{"compound": "ordered Ni2Ge0.5Si0.5", "space_group": "Pmn2_1", "method": "DFT (LDA)", "remark": "doubtful: it includes the strain energy of another functional's geometry", "enthalpy of formation [eV/atom]": -0.4}
{"compound": "Na2MgSeS", "space_group": "I2_12_12_1", "method": "DFT (LDA)", "remark": "doubtful: it includes the strain energy of another functional's geometry", "enthalpy of formation [eV/atom]": -1.1}
{"compound": "TiSi3C4", "space_group": "P3m1", "method": "r2SCAN+rVV10", "remark": "doubtful: it includes the strain energy of another functional's geometry", "enthalpy of formation [eV/atom]": -0.3}
{"compound": "AlTaO4", "space_group": "Cmc2_1", "method": "MACE-MPA-0 (machine-learned potential)", "enthalpy of formation [eV/atom]": -2.9}